Ag₂KPSe₄ [I-42m], (100)-oriented surface, t_film = 6.8 Å; r2SCAN; ionization potential 4.92 eV
FeMoO₆Sr₂ [I4/m], (100)-oriented surface, t_film = 5.5 Å; LDA (remark: doubtful: it includes the strain energy of another functional's geometry); surface energy 1.27 J/m2
ClCs₅F₄ [C2/m], (100)-oriented surface, t_film = 12.5 Å; HSE06; ionization potential 5.41 eV
AlAs₂B₄PSb₂ [Imm2]; SCAN; hole mass (harmonic mean over directions) 0.228 m_e
AsTiV [P4/nmm], (100)-oriented surface, t_film = 5.3 Å; PET-MAD-S 1.6 (machine-learned potential); surface energy 2.26 J/m2
zincblende MgSe, substitutional Mo on the Mg site, on 1 of 27 sublattice sites; r2SCAN+D3(BJ) (remark: doubtful: it includes the strain energy of another functional's geometry); substitution energy 4.80 eV
Cu2Ni3Ge2 [R-3m], (10-11) surface, 10.1 Å film; HSE06; work function 4.73 eV
Al₅Ba₂SnSr₃ [P-6m2], substitutional Cd on the Al site (3-fold site), on 1 of 20 sublattice sites; HSE06 (remark: doubtful); density of states within about 0.4 eV of the Fermi level 0.285 states/eV per atom
Bi₂NaO₆Ru [P2₁/c], (001)-oriented surface, t_film = 8.0 Å; r2SCAN (remark: not the ground state); magnetic moment 0.30 μB/atom
CoGeV [Pnma], (100)-oriented surface, t_film = 11.9 Å; r2SCAN+rVV10; surface energy 2.49 J/m2
AlCu₄ [P2₁3]; optB88-vdW; density of states within about 0.4 eV of the Fermi level 0.298 states/eV per atom
Al2GeTe [I-42d], (110) surface, 14.8 Å film; MS-PBEl; electron affinity 4.23 eV
SrNiCu2 [R-3m], (10-10) surface, 4.7 Å film; r2SCAN; mean distance to the nearest neighbour 2.502 Å; distance between the film's outermost nuclei 4.593 Å; shortest distance between two atoms 2.332 Å
C₂MoNb [P-62m]; SevenNet-l3i5 (machine-learned potential); bulk modulus 273 GPa
CsF₇Sc₂ [Cmmm], neutral interstitial F, calculated in a cell of 30 atoms; DD-r2SCANH (remark: doubtful); calculated widest gap near the Fermi level 6.966 eV
RbCaBrI2 [P21/m], (010) surface, 4.6 Å film; GAM; electron affinity 2.55 eV